Simulation summary

At the SevenNet-l3i5+D3(BJ) (machine-learned potential) level, AgAlO2 in P63/mmc (+4.5% biaxial strain in the (0001) plane) shows a total energy per atom referenced to zero strain of 45.22 meV atom⁻¹ and an average in-plane normal stress (+ tensile, − compressive) of 13.20 GPa.
At the PBE level, wurtzite indium nitride (-2.25% biaxial strain parallel to (0001)) shows a total energy per atom referenced to zero strain of 13.00 meV atom⁻¹ and an average in-plane normal stress (+ tensile, − compressive) of -5.824 GPa.
At the EAM (force field) level, Ti3W4 in No. 69 (uniaxially strained by +0.8% along [001]) shows a total energy per atom referenced to zero strain of 0.863 meV atom⁻¹ and a uniaxial tensile stress (negative in compression) of 2.050 GPa.
According to PBE+D3(BJ), MoSe6Te2W3 in No. 6 (ε_biax = -2.4% in the (001) plane, all other strains zero) has a total energy per atom referenced to zero strain of 17.25 meV atom⁻¹ and an average in-plane normal stress (+ tensile, − compressive) of -5.671 GPa.
At the PET-OMat-S (machine-learned potential) level, Ag3In3Mg2 in No. 187 (+1.2% biaxial strain parallel to (0001)) shows a total energy per atom referenced to zero strain of 0.966 meV atom⁻¹ and an average in-plane normal stress (+ tensile, − compressive) of 0.597 GPa.
According to PBEsol, MgZn2In2O6 in R3m (+1.6% biaxial strain in the (0001) plane) has a total energy per atom referenced to zero strain of 5.186 meV atom⁻¹ and an average in-plane normal stress (+ tensile, − compressive) of 4.154 GPa.
According to PBE, GeN8Si2Sn3 in No. 6 (ε_biax = +1.5% in the (001) plane, all other strains zero) has a total energy per atom referenced to zero strain of 5.158 meV atom⁻¹ and an average in-plane normal stress (+ tensile, − compressive) of 4.170 GPa.
According to PET-OMAD-S (machine-learned potential), As2In5P3 in No. 8 (uniaxially strained by -1.2% along [010]) has a total energy per atom referenced to zero strain of 0.917 meV atom⁻¹ and a uniaxial tensile stress (negative in compression) of -0.946 GPa.